Simulation summary

## Ti5Al3 (I4/mcm)
PET-OMat-S (machine-learned potential) results
formation enthalpy: -0.27 eV atom⁻¹

## FeS (P63/mmc)
PET-OMat-S (machine-learned potential) results
formation enthalpy: -0.25 eV atom⁻¹
experimental value: FeS (pyrrhotite): formation enthalpy -100.4 kJ/mol (298 K)

## Mo5Ru (C2/m)
HSE06 results
remark: doubtful: it includes the strain energy of another functional's geometry
formation enthalpy: 0.31 eV atom⁻¹

## Cr2TaMoC4 (Pmm2)
PBEsol results
formation enthalpy: -0.11 eV atom⁻¹

## LaCoC2 (P4/nmm)
r2SCAN results
formation enthalpy: -0.14 eV atom⁻¹

## V2B (I4/mcm)
rev-vdW-DF2 results
remark: doubtful: it includes the strain energy of another functional's geometry
formation enthalpy: -0.55 eV atom⁻¹

## LaO2 (I41/amd)
SevenNet-l3i5 (machine-learned potential) results
formation enthalpy: -2.51 eV atom⁻¹

## UPd2Sn3 (P6/mmm)
PBEsol+D3(BJ) results
remark: not the ground state; doubtful: it includes the strain energy of another functional's geometry
formation enthalpy: -0.08 eV atom⁻¹

## ZrNb2WC4 (C2/m)
SevenNet-l3i5 (machine-learned potential) results
formation enthalpy: -0.44 eV atom⁻¹

## Mn2PtPd (Pmmm)
N12 results
remark: not the ground state; doubtful: it includes the strain energy of another functional's geometry
formation enthalpy: -0.12 eV atom⁻¹

## BaAsF (Cmcm)
SevenNet-l3i5 (machine-learned potential) results
remark: doubtful: it relaxed to a cell whose proportions differ from the given one's by over 8%
formation enthalpy: -2.31 eV atom⁻¹

## Nb4W5 (P-3m1)
PET-OMAD-S (machine-learned potential) results
formation enthalpy: -0.04 eV atom⁻¹

## ordered BePbS0.5Se1.5 (P3m1)
MACE-MPA-0 (machine-learned potential) results
formation enthalpy: -0.52 eV atom⁻¹

## CdZn5S5Se (P3m1)
PET-OMAD-S (machine-learned potential) results
formation enthalpy: -0.75 eV atom⁻¹

## YPt2Al (P63/mmc)
HSE06 results
formation enthalpy: -1.34 eV atom⁻¹

## Cs4SnO4 (C2/m)
MACE-MPA-0 (machine-learned potential) results
remark: doubtful: it relaxed to a cell whose proportions differ from the given one's by over 8%
formation enthalpy: -1.37 eV atom⁻¹

## Mg2Cd2SeTe3 (Amm2)
SOGGA results
formation enthalpy: -0.59 eV atom⁻¹

## SrZn3Ga (I4mm)
HSE06 results
remark: doubtful: it includes the strain energy of another functional's geometry
formation enthalpy: -0.27 eV atom⁻¹

## Ru5Ni2Sn4 (P3m1)
PBEsol results
formation enthalpy: 0.05 eV atom⁻¹

## TaMo4Ni (P3m1)
BEEF-vdW results
remark: doubtful: it includes the strain energy of another functional's geometry
formation enthalpy: 0.36 eV atom⁻¹

## MgCdZn2O4 (Pm)
r2SCAN results
remark: doubtful: it includes the strain energy of another functional's geometry
formation enthalpy: -1.83 eV atom⁻¹

## In4AlN3Sb2 (Cm)
PBEsol results
formation enthalpy: -0.05 eV atom⁻¹

## ZrNb3Fe (R3m)
HSE06 results
remark: doubtful: it includes the strain energy of another functional's geometry
formation enthalpy: 0.38 eV atom⁻¹

## ordered HgAlSe0.5Te1.5 (C2)
PBEsol+D3 results
remark: doubtful: it includes the strain energy of another functional's geometry
formation enthalpy: -0.17 eV atom⁻¹

## Mn2Co4GeSb (P4/mmm)
HSE06 results
remark: doubtful: it includes the strain energy of another functional's geometry
formation enthalpy: -0.24 eV atom⁻¹

## TiMo3 (Immm)
PBEsol results
formation enthalpy: -0.14 eV atom⁻¹

## Rb2Hg3Sn2S8 (P-1)
MS0 results
remark: doubtful: it includes the strain energy of another functional's geometry
formation enthalpy: -0.58 eV atom⁻¹

## La2Pd5PtSi (Cm)
PBEsol results
formation enthalpy: -0.91 eV atom⁻¹

## CoNiPt2 (Pmmm), Pmmm order with 17% unlike pairs
BEEF-vdW results
remark: doubtful: it includes the strain energy of another functional's geometry
formation enthalpy: -0.05 eV atom⁻¹

## C5H13Cl3N2Zn (P21)
LDA results
remark: doubtful: it includes the strain energy of another functional's geometry
formation enthalpy: -0.51 eV atom⁻¹

## LaYAl2O6 (Pmma), Pmma configuration, 67% heteroatomic pairs
r2SCAN results
formation enthalpy: -3.66 eV atom⁻¹

## ordered VRhGa0.5Al0.5 (P-6m2)
optPBE-vdW results
formation enthalpy: -0.51 eV atom⁻¹